Compound, Symmetry, System, Theory, Remark, Formation enthalpy [eV]
La₂PtAl₃, "R-3m, #166", "neutral point defect Nᵢ, pure-element reservoirs, 24-atom supercell", rMS-RPBEl, doubtful: it includes the strain energy of another functional's geometry, -0.34
Ca₂Pd₃Ag, "R-3m, #166", "neutral point defect Va(Pd), pure-element reservoirs, 24-atom supercell", HSE, doubtful: it includes the strain energy of another functional's geometry, 1.96
Ga₅Al₂As₇, "I-4m2, #119", "neutral point defect Va(As) (site 1 of 4), pure-element reservoirs, 28-atom supercell", LDA, doubtful: it includes the strain energy of another functional's geometry, 3.08
In2GaAlSb4, P-4m2, "neutral In-on-Ga antisite, 32-atom cell, from the pure elements", PET-MAD-S 1.6 (machine-learned potential), -, -0.04
Na6CdGe2, C2/m, "neutral Ge vacancy, 36-atom cell, from the pure elements", r²SCAN, -, 1.54
TiTaNbRu3, P4mm, "neutral Nb-on-Ta antisite, 24-atom cell, from the pure elements", r²SCAN, -, 0.34
Ca₆Sn₂O, "P-3m1, #164", "neutral point defect Sn(Ca), pure-element reservoirs, 27-atom supercell", HSE, doubtful: it includes the strain energy of another functional's geometry, 0.64
Gd₅Sb₃, "P6₃/mcm, #193", "neutral point defect Sbᵢ, in the gadolinium-rich limit, using a cell of 32 atoms", GGA-PBEsol, -, 1.11
Rb₂PdP₂, "Cmcm, #63", "neutral point defect Pᵢ, pure-element reservoirs, 30-atom supercell", HSE, -, 0.47
LaRuIn5, P4/mmm, "neutral In vacancy (12-fold site), 28-atom cell, from the pure elements", r2SCAN+SOC, -, 1.72
Fe3C, P6322, "neutral C vacancy, 24-atom cell, C-rich", r²SCAN, -, 0.34
Ga₅Al₃P₂As₆, "Pm, #6", "neutral point defect As(P) (next to 1 Al and 3 Ga), pure-element reservoirs, 32-atom supercell", LDA, doubtful: it includes the strain energy of another functional's geometry, 0.13